Calculated properties

O2 as a molecular interstitial in an amorphous InGaZnO4 model obtained by cooling at 270 K ps⁻¹, at a site beside a void where it rests at charge 0 as a triplet O2 molecule, with O bonded to no metal, and O bonded to In at 2.52 Å, Fermi level at the conduction band minimum, against O2 gas by HISS (remark: a learned potential made the glass; not checked against measurements, and a related check on crystals missed; without dispersion; one site in one model) → formation energy (charge 0) 0.85 eV, formation energy (charge -1) -0.33 eV, formation energy (charge -2) -0.88 eV
Rh(CH3CH(CH2)CH3)F2/RhAl(110) (Al/Rh-terminated) by rev-vdW-DF2 (remark: this method missed its lab check) → formation energy (against Rh(s), CH4(g), HF(g) and H2(g)) 1.71 eV
near-interfacial V_O in model 2 of an amorphous SiO2/InGaZnO4 bilayer, both layers amorphous, 5.2 Å into the amorphous InGaZnO4 from interface 1, at a site bonded to 1 Ga + 1 In + 2 Zn, Fermi level at the VBM of amorphous InGaZnO4, against O2 molecules by HISS (remark: one site in one model; a nearby site is lower; a lower state of another sort isn't counted; not converged with the cell's size; a lower structure may be missing; not checked against measurements) → formation energy (charge +2) -2.39 eV
adsorbed SiBrCl2 on Si-terminated Mo5Si3(110) by r²SCAN+rVV10//rev-vdW-DF2 (remark: the same calculation in rev-vdW-DF2 missed its lab check) → formation energy (against HCl(g), SiH4(g), HBr(g) and H2(g)) -3.64 eV
W(C2H5)F on W(110) by rev-vdW-DF2 (remark: this method missed its lab check) → formation energy (against W(s), CH4(g), HF(g) and H2(g)) -0.05 eV
BH2(ad) on a Ru(0001) slab preloaded with 2.5 acac ligands per nm², 1.59 nm² cell, acac: acetylacetonate by r²SCAN+rVV10//rev-vdW-DF2 (remark: the same calculation in rev-vdW-DF2 missed its lab check on clean surfaces) → formation energy (against BH3(g) and H2(g)) -2.06 eV
CHNH2 adsorbed on Al-terminated θ-CuAl2(001) by RPBE//rev-vdW-DF2 (remark: the same calculation in rev-vdW-DF2 missed its lab check) → formation energy (against CH4(g), NH3(g) and H2(g)) 0.99 eV
interstitial H near the interface of amorphous Al2O3 on amorphous SiO2, 2.5 Å into the amorphous Al2O3 from interface 2, bonded to 1 O at charge +1, bonded to 2 Al at charge -1, Fermi level at the VBM of amorphous Al2O3, against H2 molecules by DFT-r2SCAN (remark: one site in one model; its depth differs with its charge; not checked against measurements) → formation energy (charge +1) -1.80 eV
SiF3 adsorbed on Si-terminated NiSi2(111) by optB88-vdW//rev-vdW-DF2 (remark: the same calculation in rev-vdW-DF2 missed its lab check) → formation energy (against HF(g), SiH4(g) and H2(g)) -4.62 eV
BC adsorbed on Si-terminated tetragonal MoSi2(112) by optB88-vdW//rev-vdW-DF2 (remark: the same calculation in rev-vdW-DF2 missed its lab check) → formation energy (against BH3(g), CH4(g) and H2(g)) 0.93 eV
SiHF adsorbed on Si-terminated ZrSi2(021) (axes c < a < b) by optB88-vdW//rev-vdW-DF2 (remark: the same calculation in rev-vdW-DF2 missed its lab check) → formation energy (against HF(g), SiH4(g) and H2(g)) -1.87 eV
CHCCHCHC on Ir(111) by optB88-vdW//rev-vdW-DF2 (remark: the same calculation in rev-vdW-DF2 missed its lab check) → formation energy (against CH4(g) and H2(g)) 4.75 eV
CH3C(CH)CH3 on Al-terminated gamma-TiAl(110) by RPBE//rev-vdW-DF2 (remark: the same calculation in rev-vdW-DF2 missed its lab check) → formation energy (against CH4(g) and H2(g)) 4.39 eV
adsorbed AlClF on Al-terminated RuAl(100) by optB88-vdW//rev-vdW-DF2 (remark: the same calculation in rev-vdW-DF2 missed its lab check) → formation energy (against Al(s), HCl(g), HF(g) and H2(g)) -3.78 eV
TiF adsorbed on Si-terminated C54-TiSi2(111) by r²SCAN+rVV10//rev-vdW-DF2 (remark: the same calculation in rev-vdW-DF2 missed its lab check) → formation energy (against Ti(s), HF(g) and H2(g)) -2.52 eV
Ta(HCl)(NH)Cl4* on the N-terminated ε-TaN(10-11) surface by optB88-vdW//rev-vdW-DF2 (remark: the same calculation in rev-vdW-DF2 missed its lab check) → formation energy (against Ta(s), HCl(g), NH3(g) and H2(g)) -7.55 eV
SiHOC(CH3)(CHC(CH3)(O)) adsorbed on Ni/Si-terminated NiSi(010) (axes b < a < c) by rev-vdW-DF2 (remark: this method missed its lab check) → formation energy (against CH4(g), H2O(g), SiH4(g) and H2(g)) 2.34 eV
adsorbed CHCN on Si-terminated CoSi2(111) by RPBE//rev-vdW-DF2 (remark: the same calculation in rev-vdW-DF2 missed its lab check) → formation energy (against CH4(g), NH3(g) and H2(g)) 4.35 eV
near-interfacial oxygen vacancy in the Al2O3/Si(001) system, 2.8 Å into the amorphous Al2O3 from interface 1, the upper (001) face of Si against Al2O3, at a site bonded to 3 Al, Fermi level at the VBM of Si, against O2 molecules by DFT-r2SCAN (remark: one site in one model; not checked against measurements) → formation energy (charge 0) 6.78 eV
CHCH2CCCH adsorbed on Rh(211) by optB88-vdW//rev-vdW-DF2 (remark: the same calculation in rev-vdW-DF2 missed its lab check) → formation energy (against CH4(g) and H2(g)) 4.89 eV
Cl_O in amorphous In-Ga-Zn-O (In:Ga:Zn = 5:1:3), at an O site originally bonded to Ga at 1.88 Å, In at 2.16 Å, In at 2.18 Å, In at 2.23 Å, Fermi level at the conduction band minimum, against ½Cl2 and ½O2 by HSE06 (relaxed in HSE06) (remark: a learned potential made the glass; not checked against measurements; one site in one model) → formation energy (charge +1) 2.72 eV, formation energy (charge -1) 4.49 eV
O2_i molecule in a-In-Ga-Zn-O at an In:Ga:Zn atomic ratio of 4:2:3, at a site beside a void where it rests at charge 0 as a triplet O2 molecule, with O bonded to In at 2.51 Å, In at 2.64 Å, and O bonded to no metal, Fermi level at the conduction band minimum, against O2 gas by DFT-r2SCAN (remark: a learned potential made the glass; not checked against measurements, and a related check on crystals missed; without dispersion; one site in one model) → formation energy (charge 0) 1.32 eV, formation energy (charge -1) 0.84 eV, formation energy (charge -2) 0.83 eV
H-occupied O vacancy in amorphous Ga-Zn oxide with Ga:Zn = 1:5, mean over sites, Fermi level at the conduction band minimum, against ½O2 and ½H2 by DFT-r2SCAN (remark: a learned potential made the glass; not checked against measurements) → formation energy (charge +1) 3.05 eV
Hf(N(CH3)2)3N adsorbed on Hf/N-terminated HfN(100) by RPBE//rev-vdW-DF2 (remark: the same calculation in rev-vdW-DF2 missed its lab check; the program warned about an electronic state) → formation energy (against Hf(s), CH4(g), NH3(g) and H2(g)) 3.92 eV